Computed values

alpha-cristobalite SiO₂ (101) surface, single silanol coverage 4.9 /nm², reaction O-SiH2I* + H2O → O-SiH2(OH)* + HI (co-reactant's ligand exchange; following O-H* + SiH2I2 → O-SiH2I* + HI; the grafted Si is bonded to one O of the surface), 1.63 nm² surface cell
functional: rev-vdW-DF2//r2SCAN+rVV10
remark: r2SCAN+rVV10 missed its lab check on barriers; the saddle covers only part of the step
activation barrier (from the adsorbed state): 0.60 eV
transition-state energy (relative to the separated reactants): -0.09 eV
reverse barrier (from an intermediate): 0.74 eV

gaseous IrF2Cl⁺, quartet, cation of: chlorodifluoroiridium
functional: r2SCAN-D4//ωB97X-D3(BJ)
remark: a ground state's spin is unsure
electronic energy of the doublet relative to the quartet: 0.14 eV

gas-phase dissociation SiI(OMe) → SiI + OCH3
functional: ωB97M-V//ωB97X-D3(BJ)
remark: not checked against measurements
bond dissociation energy at 0 K: 4.70 eV

gas-phase dissociative ionization e⁻ + Hf(OEt)4 → Hf(OEt)3 + OEt⁺ (rearranged) + 2 e⁻
functional: PBE0-D3(BJ)//ωB97X-D3(BJ)
remark: not checked against measurements
thermochemical threshold energy at 0 K: 11.26 eV

loss of F⁻ from gaseous C₂F₅COF⁻ to give CF₃CFCFO, parent molecule: pentafluoropropionyl fluoride
functional: ωB97M-V//ωB97X-D3(BJ)
remark: not checked against measurements
dissociation energy at 0 K: 1.91 eV

amorphous TiO₂ with 4.1 OH/nm², reaction [C4H11O3P]* + Ru(tmm)(CO)3 → [C4H11O3P]Ru(tmm)(CO)2* + CO (Ru(tmm)(CO)3 = tricarbonyl(trimethylenemethane)ruthenium) at a full inhibitor layer of butylphosphonic acid (bound by BuPO3H2 + OH* → PC4H10O3* + H2O; 3.4 per nm²), at a gas pressure of 10 Pa, in a 1.46 nm² simulation cell
functional: transition-state theory on rev-vdW-DF2//r2SCAN+rVV10
remark: not checked against measurements; an unconfirmed saddle; one patch of a glass that a learned potential made; with estimated vibrations
Arrhenius activation energy of the reaction from the adsorbed state (250 °C): 1.71 eV
log10 of the rate constant of the reaction from the adsorbed state in s⁻¹ (250 °C): -3.7
log10 of the reverse rate constant in s⁻¹ (250 °C): 9.8
log10 of the reaction probability per collision (250 °C): -16.1

In-Zn-O in the amorphous phase (In:Zn at. ratio 1:2), O atom (bonded to 3 In and 1 Zn; to 2 In and 2 Zn without the defect; 2.56 Å from the defect) at interstitial H (charge -1; as a hydroxyl; nearest metals Zn at 2.4 Å, Zn at 2.5 Å, In at 2.6 Å, In at 2.6 Å and In at 2.8 Å)
functional: r2SCAN
remark: such values missed their lab check; a learned potential made the glass; it may ionize in a larger cell; metals trap two of the electrons, and in HSE06 such forms are almost never as stable as charge +1; includes a lasting rearrangement of the glass
quadrupole coupling C_Q of ¹⁷O: 1.81 MHz
field-gradient asymmetry η: 0.81

HF-assisted Si-O hydrolysis step in aqueous etching of SiO₂ (modeled by the SiF₃-OSiH₃ cluster), 3 additional explicit water molecules, 1 M etchant, associative mechanism
functional: ωB97M-V/SMD//B3LYP-D4
remark: this method missed its lab check
electronic energy of the reactant complex relative to the separated reactants: -27.3 kJ/mol
electronic energy of the first transition state relative to the separated reactants (Si-O forms): -21.9 kJ/mol
electronic energy of the first intermediate relative to the separated reactants (adduct): -44.1 kJ/mol
electronic energy of the second transition state relative to the separated reactants (2 H transfers): -37.4 kJ/mol
electronic energy of the second intermediate relative to the separated reactants (adduct): -47.3 kJ/mol
electronic energy of the third transition state relative to the separated reactants (2 H transfers): -21.9 kJ/mol